## monoclinic Hg4SnGeSe8 (#5)
PET-OMAD-S (machine-learned potential) results
isotropic shear modulus μ (Hill approximation): 16.75 GPa
E_VRH: 42.48 GPa
highest Gamma-point phonon wavenumber of the calculated cell: 266.8 cm⁻¹
mixing energy relative to Hg2SnSe4 and Hg2GeSe4 in the I-4 structure: 2.504 meV/atom
Poisson's ratio from the Hill-averaged bulk and shear moduli: 0.268
polycrystalline P-wave velocity: 2.712 km s⁻¹

## cadmoselite (CdSe), (10-10) slab, 11.4 Å slab
HSE06+D3(BJ) results
calculated direct band gap: 2.001 eV
observed: bulk CdSe (P63mc): band gap 1.7 eV (bulk)

## trigonal CuAg7Cd4 (#164)
r2SCAN results
remark: doubtful: it includes the strain energy of another functional's geometry
mixing energy relative to Cu2Cd and Ag2Cd in the P63/mmc structure: 5.500 meV/atom

## tetragonal NaPb (#123)
r2SCAN results
remark: doubtful: it includes the strain energy of another functional's geometry
enthalpy of formation: -0.23 eV per atom
observed: NaPb (I41/acd): formation enthalpy -45.9 kJ/mol (298 K)